| Crystal | Case | Method | Remark | Result |
|---|---|---|---|---|
| gaseous InMe(NH2) | name: amido(methyl)indium | ωB97M-V//ωB97X-D3(BJ) | a structure keeps a stray imaginary mode | ΔE for anion relaxation from the neutral equilibrium structure -0.38 eV |
| GaAs | interstitial C atom, charge +1, spin 1/2, about C2v symmetry, nucleus: As with 4 Ga at 2.36 to 2.48 Å, 3.53 Å from the atom with the most spin, mean of 2 alike | HSE | - | quadrupole coupling constant e²qQ/h of ⁷⁵As 41.8 MHz; ηQ 0.31; integrated spin magnetization in the atom's Voronoi volume 0.025 electrons; site-projected net spin of s character (PAW sphere) 0.002 electrons; PAW-sphere p spin population of the atom 0.014 electrons |
| HCl-treated Al2O3(0001) (alpha phase, bare before treatment, 10.2 molecules adsorbed per nm²) | removal of one surface atom as AlCl3(g), in-plane supercell area: 1.37 nm2 | r2SCAN+rVV10 | not checked against measurements; a rebuilt layer, which a real surface needn't reach; an upper bound | lowest removal energy found among the sites, with any ligands supplied by the surface 1.25 eV |
| hydroxylated monoclinic HfO2(-111) surface (2.3 terminal OH/nm², 2.3 bridging OH/nm²) | O atom (in C9H24HfN3O3; bonded to H and O; donating an H bond to O) of the adsorbed product of the step O-Hf(NEtMe)3* + O3 → O-Hf(NEtMe)2(NMeCHMe-OOOH)* (earlier: Hf(NEtMe)4 binds at O-H and loses NEtMe as HNEtMe), adsorbed at a surface density of 0.76 × 10¹⁴ per cm² | r2SCAN ΔSCF on r2SCAN+rVV10 geometries | not checked against measurements; the product may have lower forms | O 1s BE shift due to initial-state effects (reference: O attached to one O in an isolated O3 molecule) -0.53 eV |
| Co impurity at the hcp Ru (10-13)[1-210] symmetric tilt GB | solute in place of Ru, solute density per area 4.5 nm⁻² | GGA-PBEsol | the functionals differ on the solute's moment | Co dopant magnetic moment 0.92 μB |
| amorphous InGaZnO4 of low density (4.75 g/cm³) | Zn atom (bonded to 4 O; 3.17 Å from the defect) at an O vacancy (charge +2; the missing O was bonded to 1 In and 3 Zn; nearest metals In at 2.0 Å, Zn at 2.0 Å, Zn at 2.3 Å, Zn at 3.1 Å and Zn at 3.2 Å) | r²SCAN | such values missed their lab check; a learned potential made the glass | ⁶⁷Zn quadrupolar coupling constant C_Q 35.1 MHz; asymmetry parameter η of the electric field gradient tensor 0.26 |
| O3/GaN(10-10), clean surface | coverage 1.01 per nm², reacted: split into O2 (on Ga) and O (on N), 1 O-O bond opened | rev-vdW-DF2//r2SCAN+rVV10 | not checked against measurements; other products may be lower | adsorption energy with surface reaction, referenced to the gas-phase molecule (exothermic negative) -2.74 eV |
| PH3/MgO(100), clean surface | non-dissociative adsorption, θ = 0.71 nm⁻² | r2SCAN+rVV10 | not checked against measurements | adsorption energy, negative when adsorption is favourable -0.34 eV |